DFT results

Task: estimate the r²SCAN result for monoclinic TiPd₄Sn [C2/m, No. 12].
Answer: real dielectric function ε1(633 nm) 6.4 and imaginary relative permittivity (2nk) at 633 nm 23

Task: estimate the r²SCAN result for cubic Sc₂Ru₃Sn₅ [I-43m, No. 217].
Answer: real dielectric function ε1(633 nm) 14 and imaginary relative permittivity (2nk) at 633 nm 18

Q: What does r²SCAN give for Pd3Ag2S [P4132]?
A: The real dielectric function ε1(633 nm) is 4.7 and the imaginary relative permittivity (2nk) at 633 nm is 12.

Task: estimate the r²SCAN result for tetragonal Sr₂IrSnN [P4/mmm, No. 123].
Answer: real dielectric function ε1(633 nm) -8.7 and imaginary relative permittivity (2nk) at 633 nm 4.4

Q: What does r²SCAN give for Ag2Au2Ga3 [C2/m]?
A: The real dielectric function ε1(633 nm) is -13 and the imaginary relative permittivity (2nk) at 633 nm is 23.

Task: estimate the r²SCAN result for rhombohedral Ir₃In₂S₂ [R-3m, No. 166].
Answer: real dielectric function ε1(633 nm) 5.7 and imaginary relative permittivity (2nk) at 633 nm 21

Task: estimate the r²SCAN result for orthorhombic ZrRuAs [Pnma, No. 62].
Answer: real dielectric function ε1(633 nm) 4.1 and imaginary relative permittivity (2nk) at 633 nm 22

Q: What does r²SCAN give for tetragonal ScNi₂B₂ [I4/mmm, No. 139]?
A: The real dielectric function ε1(633 nm) is -8.8 and the imaginary relative permittivity (2nk) at 633 nm is 15.

Q: What does r²SCAN give for orthorhombic Sc₂HfCu₃ [Cmmm, No. 65]?
A: The real dielectric function ε1(633 nm) is -2.2 and the imaginary relative permittivity (2nk) at 633 nm is 9.6.

Q: What does r²SCAN give for orthorhombic Zr₃InN [Cmcm, No. 63]?
A: The real dielectric function ε1(633 nm) is 3.2 and the imaginary relative permittivity (2nk) at 633 nm is 18.

Q: What does r²SCAN give for monoclinic AgZn₂Ga₈ [C2/m, No. 12]?
A: The real dielectric function ε1(633 nm) is -24 and the imaginary relative permittivity (2nk) at 633 nm is 32.

Task: estimate the r²SCAN result for rhombohedral Sc₄MgPdZn₂ [R-3m, No. 166].
Answer: real dielectric function ε1(633 nm) -0.95 and imaginary relative permittivity (2nk) at 633 nm 15

Q: What does r²SCAN give for cubic Ta₃Zn₃N [Fd-3m, No. 227]?
A: The real dielectric function ε1(633 nm) is 3.9 and the imaginary relative permittivity (2nk) at 633 nm is 17.

Task: estimate the r²SCAN result for Ni2Cu3Al3 [P-62m].
Answer: real dielectric function ε1(633 nm) -6.3 and imaginary relative permittivity (2nk) at 633 nm 24

Task: estimate the r²SCAN result for cubic ScPtCuAl [F-43m, No. 216].
Answer: real dielectric function ε1(633 nm) -8.7 and imaginary relative permittivity (2nk) at 633 nm 10

Q: What does r²SCAN give for tetragonal Hf₂RhGa₂ [P4/mbm, No. 127]?
A: The real dielectric function ε1(633 nm) is 7.6 and the imaginary relative permittivity (2nk) at 633 nm is 17.

Q: What does r²SCAN give for tetragonal Ta₄GaSi [P4/mcc, No. 124]?
A: The real dielectric function ε1(633 nm) is 6.0 and the imaginary relative permittivity (2nk) at 633 nm is 24.

Q: What does r²SCAN give for tetragonal Ti₂MoCo [P4/mmm, No. 123]?
A: The real dielectric function ε1(633 nm) is 4.1 and the imaginary relative permittivity (2nk) at 633 nm is 30.

Task: estimate the r²SCAN result for CrPt6Al [P4/mmm].
Answer: real dielectric function ε1(633 nm) -0.71 and imaginary relative permittivity (2nk) at 633 nm 29

Q: What does r2SCAN+rVV10 give for monoclinic Nb₂WS₆ [C2/m, No. 12]?
A: The real dielectric function ε1(633 nm) is 7.9 and the imaginary relative permittivity (2nk) at 633 nm is 15.

Q: What does r²SCAN give for monoclinic Ag₃Au₄In₂ [C2/m, No. 12]?
A: The real dielectric function ε1(633 nm) is -17 and the imaginary relative permittivity (2nk) at 633 nm is 9.9.

Task: estimate the r²SCAN result for cubic YIr₃B [Pm-3m, No. 221].
Answer: real dielectric function ε1(633 nm) 11 and imaginary relative permittivity (2nk) at 633 nm 14

Task: estimate the r²SCAN result for tetragonal Ca₂ZnIn [P4/mmm, No. 123].
Answer: real dielectric function ε1(633 nm) -6.0 and imaginary relative permittivity (2nk) at 633 nm 12

Q: What does r2SCAN+rVV10 give for monoclinic In₄Se₃S₂ [C2/m, No. 12]?
A: The real dielectric function ε1(633 nm) is 4.2 and the imaginary relative permittivity (2nk) at 633 nm is 2.1.